isolated neutral Se–Br atom pair, lowest electronic state found, relative to the separate atoms
functional: scalar-relativistic PBE0
remark: not checked against measurements
interaction energy at a separation of 2.2 Å: -2.514 eV

nonpolar o-phase (Pbcn) HfO2 (010) film with 2 layers of metal ions and vacuum on both sides, indexed on a 4.9 × 5.7 × 5.2 Å cell, bare
functional: r2SCAN+rVV10
remark: this method missed its lab check
expansion (+) or contraction (−) of the 1–2 cation layer spacing relative to bulk (numbering starts at the outermost layer, both faces averaged): -5.2 %

MgO:Be (rock salt, 4 Be_Mg in 16 f.u.), one quasi-random cell, (111) film at +1% biaxial strain, space group P1, pseudocubic axes a ≤ b ≤ c
functional: PBEsol on r2SCAN+rVV10 geometries
remark: this method missed its lab check; for one orientation of the dopants
ion-clamped dielectric constant in the a direction: 3.18
optical dielectric constant along the b axis: 3.19
electronic (ion-clamped) permittivity along c: 3.17

net reaction Mo(PF3)6(g) + 3O2(g) = Mo(s) + 6POF3(g)
functional: optB88-vdW//rev-vdW-DF2
remark: this method missed its lab check, putting depositions too far uphill
reaction energy (electronic): -13.42 eV
free energy of reaction, ΔGr, at 200 °C and a partial pressure of 1 bar for each gas: -14.73 eV
free energy of reaction, ΔGr, at 300 °C and a partial pressure of 1 bar for each gas: -14.99 eV
free energy of reaction, ΔGr, at 400 °C and a partial pressure of 1 bar for each gas: -15.23 eV

low-density a-InGaZnO4 (5.53 g/cm³) with interstitial Cl, at a site where it rests at charge -1 as a chloride ion, with Cl bonded to Zn at 2.32 Å, Fermi level at the conduction band minimum, against ½Cl2
functional: HSE06 (relaxed in HSE06)
remark: a learned potential made the glass; not checked against measurements; one site in one model
charged-state formation energy (q = -1): -1.21 eV

gas-phase dissociative ionization e⁻ + HNEt2 → NEt2 + H⁺ + 2 e⁻, parent molecule: diethylamine
functional: r2SCAN-D4//ωB97X-D3(BJ)
0 K thermochemical threshold energy: 17.31 eV

reaction SiH2(OH)-SiH2SiH3 + OH⁻ (Si-Si cleavage, aqueous, Si cluster model), 3 further explicit waters, etchant at 1 mol/L, associative path
functional: PBE0-D3(BJ)/SMD//B3LYP-D4
remark: this method missed its lab check
ΔG‡(25 °C, largest rise from reactants or any earlier minimum): 52.7 kJ/mol
log10 of the per-bond transition state theory rate in s⁻¹ at 25 °C in 1 M etchant: 3.6

amorphous SiO2 on amorphous InGaZnO4, O atom (bonded to 1 H at 0.97 Å, 1 Zn at 2.13 Å and 2 In at 2.25 to 2.29 Å; bonded to the added H; 2.4 Å into the amorphous InGaZnO4 from the interface) at a Ga vacancy with added H (charge 0; 2.8 Å into the amorphous InGaZnO4 from the interface) in a stack
functional: HSE06 ΔSCF
remark: atoms' shifts narrowly missed their lab check; one small model of the interface; includes a wider rearrangement of the stack
O 1s chemical shift from the average binding energy in the bulk-like region of the amorphous InGaZnO4 in the absence of the defect: 1.20 eV

Ir adatom on fcc Ir(100), in a larger cell of 175 sites, ideal cut
functional: PBEsol
remark: not checked against measurements
energy of formation, E_f, measured from the bulk: 0.96 eV

gas-phase DEA reaction HC3N + e⁻ → NCCC + H⁻, parent molecule: cyanoacetylene
functional: ωB97M-V//ωB97X-D3(BJ)
remark: not checked against measurements
0 K thermochemical threshold energy: 5.16 eV

gaseous Cu(NH2)(acac), name: (acetylacetonato)(amido)copper
functional: r2SCAN-D4//ωB97X-D3(BJ)
remark: not checked against measurements; a ground state's spin is unsure
first adiabatic ionization energy: 7.61 eV

RuAl in Pm-3m, substitutional Ti impurity at the Al site (Ti(Al)), rich limits set by the pure elements or spontaneous vacancies, ignoring other compounds
functional: PBEsol on r2SCAN geometries
remark: not checked against measurements
E_sol(Ti), Ru-rich, μ_Ti = E_bulk(Ti): -1.84 eV
E_sol(Ti), Al-rich, μ_Ti = E_bulk(Ti): -0.58 eV

bare Cu2O(111), ordered monolayer of the phosphonic acid C6H2F5O3P (R-PO(OH)2 → RPO3H* + H*, R = pentafluorophenyl, H* on a surface anion)
functional: optB88-vdW on rev-vdW-DF2 geometries
remark: not checked against measurements; a non-stoichiometric surface may be more stable; a small difference, which magnifies errors; at one density or more, includes a rearrangement of the surface; at one density or more, a proton has passed between the heads, so the equation gives their average form
differential reaction energy per molecule from 2.15 to 3.23 molecules/nm² (negative = favorable): -3.4 eV

gas-phase dissociative electron attachment e⁻ + Sc(vinyl)Cl2 → Sc(vinyl)Cl⁻ + Cl
functional: ωB97M-V//ωB97X-D3(BJ)
remark: not checked against measurements
0 K thermochemical threshold energy: 4.34 eV

a-In-Zn-O (cation ratio In:Zn = 1:1), O atom (neighbours In at 2.12 Å (which has 5 O), In at 2.24 Å (6 O), In at 2.26 Å (5 O), In at 2.30 Å (6 O); 6.18 Å from the defect) at an O vacancy holding one H (charge 0; as H on metal; the missing O was bonded to 2 In and 2 Zn; nearest metals In at 2.0 Å, Zn at 2.1 Å, In at 2.2 Å, Zn at 2.3 Å and Zn at 3.0 Å)
functional: LAK on r2SCAN geometries
remark: not checked against measurements; a learned potential made the glass; it may ionize in a larger cell; this form is never the stable one in HSE06
Fermi contact coupling A_iso of ¹⁷O: -55.7 MHz
smallest-magnitude principal value of the ¹⁷O hyperfine tensor: -44.6 MHz
¹⁷O hyperfine principal value (intermediate in magnitude): -44.7 MHz
¹⁷O hyperfine principal value (largest in magnitude): -77.9 MHz

h-BN in P63/mmc, substitutional Cl impurity at the N site (Cl(N)), with the pure elements as reservoirs
functional: rev-vdW-DF2 with HSE06 band edges
remark: not converged with the cell's size; not checked against measurements
midgap formation energy: 6.71 eV
equilibrium charge state for a mid-gap Fermi level: 0.00 e

aluminum-doped HfO2 in the polar Pca2_1 phase, Al on 6.25% of cation sites with compensating V_O on 1.56% of O sites, (001) film at -1% biaxial strain, one quasi-random Hf30Al2O63 cell
functional: r2SCAN+rVV10
Al effective coordination number: 5.2
average bond length lav of Al: 1.912 Å
Hf effective coordination number: 6.6
average bond length lav of Hf: 2.118 Å
O effective coordination number: 3.3
average bond length lav of O: 2.102 Å

zincblende AlN with 16.7% Er cation substitution, stress-free, one quasi-random Al40Er8N48 cell
functional: r2SCAN
remark: not checked against measurements
unit-cell dimension a: 4.507 Å

layer of Cl adatoms on the Si-terminated (110) surface of Mo3Si, 1.35 nm² cell
functional: RPBE//rev-vdW-DF2
remark: not checked against measurements
ΔEf per adsorbate at 0.7 nm^-2 vs. Cl2(g), mean: -1.58 eV
ΔEf per adsorbate at 3.0 nm^-2 vs. Cl2(g), mean: -1.57 eV
ΔEf per adsorbate at 4.4 nm^-2 vs. Cl2(g), mean: -1.55 eV
ΔEf per adsorbate at 5.9 nm^-2 vs. Cl2(g), mean: -1.55 eV
ΔEf per adsorbate at 7.4 nm^-2 vs. Cl2(g), mean: -1.51 eV
ΔEf per adsorbate at 8.9 nm^-2 vs. Cl2(g), mean: -1.39 eV

the gas-phase dissociation MoO2Et → MoO2 + C2H5
functional: PBE0-D3(BJ)//ωB97X-D3(BJ)
remark: not checked against measurements
BDE at 0 K: 3.07 eV

ordinary In–O bond in the vicinity of the interface of amorphous Al2O3 on amorphous InGaZnO4, 2.0 Å into the amorphous InGaZnO4 from interface 1, total charge 0, reaction: In-O + H2O → In-OH + H-O
functional: RPBE
remark: one path at one site in one model; the bonds that change differ from those named; not checked against measurements
energy barrier from the initial state to the transition state: 0.31 eV
reverse reaction barrier: 0.42 eV
energy change of the reaction (products minus reactants): -0.11 eV

NH2 on the fluorinated rutile SnO2(110) surface carrying 4.7 terminal and 4.7 bridging F atoms per nm², coverage 0.78 per nm², intact
functional: r2SCAN+rVV10
remark: not checked against measurements; depends on the slab's thickness
binding energy to the surface (negative if bound): -0.93 eV

α-cristobalite SiO2(101) with 4.9 single silanols per nm², O atom (in Cl2HOZr; bonded to H and Zr; donating an H bond to O) of the adsorbed product of the step O-ZrCl3* + H2O → O-ZrCl2(OH)* + HCl (earlier: ZrCl4 binds at O-H and loses Cl as HCl), coverage 0.61 per nm²
functional: HSE06 ΔSCF on r2SCAN+rVV10 geometries
remark: not checked against measurements; the product may have lower forms
O 1s BE shift from O with 2 bonded H neighbors in H2O vapor: -2.98 eV

(111) surface of non-polar orthorhombic (Pbcn) ZrO2, with water at a chemical potential of -1.0 eV from a free molecule's energy at 0 K, lowest termination found
functional: r2SCAN+rVV10
remark: this method missed its lab check; the Pbcn crystal isn't quite a minimum
surface energy: 1.02 J/m²